PET-OMAD-S (machine-learned potential) run on SnSi5Ge5C (Cm) finished: ΔEf = 0.1 eV per atom
BLYP run on AlTaO4 (P-421m) (remark: doubtful: it includes the strain energy of another functional's geometry) finished: ΔEf = -3.0 eV per atom
GFN1-xTB (tight binding) run on SiGe (P63/mmc) finished: C44 = 30.89 GPa
PBE+D3(BJ) run on H2 Li1 N1 (Pccn) finished: ρ_calc = 1.344 g/cm^3, average nearest-neighbour interatomic distance = 1.287 angstrom, unit cell dimension a = 3.329 angstrom, length of lattice vector b = 3.736 angstrom, cell parameter along the c axis = 9.129 angstrom, shortest distance between lithium and a neighbouring atom = 2.061 angstrom; vs experiment: H2 Li1 N1 (I-4): density = 1.18 g/cm³ (298 K)
PET-OMAD-S (machine-learned potential) run on ordered Sn0.5Ge0.25Si0.25 (C2/m) finished: cell volume per atom = 28 A^3/atom
PBE+D3(BJ) run on Ti4S7Te (Pm), +2% biaxial strain in the (001) plane, other dimensions held finished: average nearest-neighbour interatomic distance = 2.434 angstrom, shortest Ti–neighbor distance in the first coordination shell = 2.355 angstrom, first-shell Ti bond distance (max.) = 2.535 angstrom
RPBE run on 4H-Ge, P63/mmc symmetry prior to optimization (remark: doubtful) finished: G_VRH = 40.61 GPa, modulus of elasticity (Hill average) = 97.46 GPa, C11 = 113.0 GPa, C12 = 24.86 GPa, C13 = 22.71 GPa, C33 = 120.9 GPa; vs experiment: Ge (Fd-3m): shear modulus = 54.8 GPa, Young's modulus = 128 GPa
rigid-ion Morse (force field) run on Ruddlesden-Popper Sr2SnO4 (I4/mmm), -2% biaxial strain in the (001) plane finished: E_strain = 9.325 meV/atom, half-trace of the in-plane stress tensor (compression negative) = -5.211 GPa
PBEsol run on Br1 Re3 Se2 Te2, ultrathin sheet, both in-plane lattice constants changed by +1.5% finished: CBM depth below vacuum = 5.0 eV
PBEsol run on Mn2RhGa (P4/mmm) finished: ρ_calc = 8.696 g/cm^3, average nearest-neighbour interatomic distance = 2.596 angstrom, unit cell dimension a = 3.072 angstrom, cell parameter along the c axis = 5.717 angstrom, mean bond length between the Mn site and its 12 nearest neighbours = 2.722 angstrom
r²SCAN+D4 run on spinel Mg2SiO4, [001], [110] shear strain component = +3.6% finished: lowest Γ-point phonon frequency excluding acoustic modes (imaginary reported as negative) = 207.9 cm^-1
PBEsol run on Cs2SrV4O12 (P4/mmm), -3% uniaxial strain along [001] finished: hole effective mass mh* harmonically averaged over directions = 2.352 m_0, E_strain = 3.582 meV/atom, σ_uniaxial (tensile > 0) = -1.972 GPa